Calculations on a pair made of a Ge substitutional on Y and a Si substitutional on Y in cubic yttrium oxide (Ia-3, No. 206) (minimum-energy configuration at every charge state) with r2SCAN (remark: its two charges lie on unlike sites or axes; not checked against measurements) yield a transition level above valence band (+2/0) of 2.56 eV, a pressure coefficient of the transition level's height above the valence band (+2/0) of 44 meV/GPa and a pressure coefficient of the transition level's depth below the conduction band (+2/0) of -17 meV/GPa.
With PBEsol, we obtain for bulk diffusion of Sb in Ru (remark: the same calculation in r2SCAN missed its lab check) an energy of the substitutional Sb above the most stable state of Sb there of 0.00 eV and an energy of the pair of substitutional Sb and a vacancy on Ru sites above the most stable state of Sb there of 2.36 eV.
With r2SCAN, we obtain for an unsupported Ø 1.01 nm nanowire with [110] axial orientation, made of ScAl (Pm-3m, No. 221) (20 atoms per unit cell, composition Al₁₀Sc₁₀, T = 300 K, transport along the wire axis) (remark: not checked against measurements; magnetic here, unlike the bulk, perhaps spuriously; gapped, so only thermal carriers conduct and the value is very unsure) a ballistic conductance of 0.254 G₀, a ballistic conductance per cross-sectional area of 0.0245 ×10¹⁵ S/m², a ratio to the bulk's ballistic conductance per area of 0.0633 and a ratio to the bulk's conductivity (at the same constant relaxation time) of 0.0171.
With r2SCAN+rVV10, we obtain for the band of the Zn-C stretch of CH2 bonded to C and Zn (mixed with the bend of OH bonded to Hf and Si; one mode per cell) at the reacting site after the step Hf-O-H* + ZnEt2 → Hf-O-ZnEt* + C2H6 (earlier: HfCl4 binds at O-H and loses Cl as HCl, then H2O replaces the grafted group's Cl with OH, releasing HCl (three times)) on α-cristobalite SiO2(101) with 4.9 single silanols per nm² (1.6 nm² cell) (remark: not checked against measurements; the product may have lower forms; less sure, as it couples to atoms that were held) an infrared intensity (per cell, field normal to the surface) of 18 km/mol.
Calculations on the reaction Ru(EtCp)2* → Ru(cyclo[C(CHCH3)CHCHCHCH])(EtCp)* + H* on Al-terminated RuAl(100) precovered with 22.3 Ru per nm² (cell cross-section 1.61 nm^2) with rev-vdW-DF2 (remark: the search may have missed a lower arrangement of the layer) yield a C-H distance in the transition state (breaking bond) of 1.50 Å, a magnitude of the transition state's imaginary frequency (rigid slab) of 730 cm-1, a net Bader charge on the adsorbate in the transition state of -0.95 e and a zero-point correction to the forward barrier of -0.10 eV.
Calculations on an O atom (neighbours Ga at 1.97 Å (which has 4 O), In at 2.17 Å (5 O), In at 2.22 Å (6 O), In at 2.24 Å (5 O); 2.65 Å from the defect) at an O vacancy (charge 0; the missing O was bonded to 4 In; nearest metals In at 1.8 Å, In at 1.9 Å, In at 2.4 Å, In at 2.5 Å and Ga at 3.5 Å) in non-crystalline In-Ga oxide of metal composition In:Ga = 2:1 (1 eV line broadening, absolute energy scale set by the measured peak of ZnO) with LAK with a full core hole on r2SCAN geometries (remark: not checked against measurements; a learned potential made the glass) yield a peak cross-section of the O K-edge absorption (1st of 3 peaks) of 1.57 Mb, a peak cross-section of the O K-edge absorption (2nd of 3 peaks) of 0.54 Mb and a peak cross-section of the O K-edge absorption (3rd of 3 peaks) of 0.66 Mb.
With HSE06, we obtain for a Sr substitutional on Hf in ferroelectric orthorhombic hafnium oxide (spin magnetic moments of 1 and 0 μB in charge states -1 and -2, respectively) (remark: one charge is never the lowest (negative U); such energies were too low in their lab check) a vertical emission energy if radiative (electron capture at charge -1) of 3.36 eV and a vertical photoionization energy (hole release from charge -1) of 2.73 eV.
Calculations on Cl on N's site beside a vacancy of N in free-standing monolayer h-BN with HSE06 (remark: such sites, shapes and spins missed their lab check) yield a net spin moment (charge +2) of 1 μB, a distance from the Cl atom to its nearest neighbour, B (charge +2) of 1.88 Å, a Bader charge of the Cl atom (charge +2) of -0.68 e, a net spin moment (charge +1) of 0.0 μB, a distance from the Cl atom to its nearest neighbour, B (charge +1) of 1.76 Å and a Bader charge of the Cl atom (charge +1) of -0.71 e.
With r2SCAN, we obtain for interstitial C in Si2N2O (Cmc21) (in the lowest form on its migration path) (remark: a rival form or path lies close; not checked against measurements) a lowest principal value of the elastic dipole (positive if it expands the crystal) (charge 0) of 2.7 eV, a middle principal value of the elastic dipole (positive if it expands the crystal) (charge 0) of 6.2 eV and a highest principal value of the elastic dipole (positive if it expands the crystal) (charge 0) of 10.8 eV.
With HSE06, we obtain for a pair made of a Sc substitutional on Al and a N monovacancy in AlN (aluminum nitride) (charge -2, spin 1/2, about C1 symmetry, nucleus: Sc with 3 N at 2.13 to 2.18 Å, part of the defect and with the most spin) a net spin on the atom (in its Voronoi cell) of 0.358 electrons, a net s spin on the atom (in its PAW sphere) of 0.007 electrons, a net p spin on the atom (in its PAW sphere) of 0.038 electrons and a net d spin on the atom (in its PAW sphere) of 0.235 electrons.
Calculations on an O atom (bonded to 2 In and 2 Zn; 3.68 Å from the defect) (the higher in coupling of 2 such) at interstitial H (charge -1; as a hydroxyl; nearest metals Zn at 2.5 Å, Zn at 2.8 Å, In at 2.8 Å, In at 2.8 Å and Zn at 2.8 Å) in amorphous In-Ga-Zn oxide (In:Ga:Zn = 5:1:3) with r2SCAN (remark: such values missed their lab check; a learned potential made the glass; it may ionize in a larger cell; metals trap two of the electrons, and in HSE06 such forms are almost never as stable as charge +1; includes a lasting rearrangement of the glass; the sign means little, as η is near 1) yield a quadrupole coupling C_Q of ¹⁷O of 2.41 MHz and a field-gradient asymmetry η of 0.91.
With r2SCAN, we obtain for a pair made of a N substitutional on O and an interstitial H atom in bixbyite indium oxide (Ia-3, No. 206) (spin state with total moment 1 μB for defect charge +1 and 0 μB for defect charge 0, metastable form of the defect at charge 0) (remark: one charge is never the lowest (negative U); such barriers missed their lab check, and real ones can be far lower) a classical capture barrier from the configuration-coordinate curves (electron capture at charge +1) of 0.01 eV and a Marcus capture barrier (electron capture at charge +1) of 0.00 eV.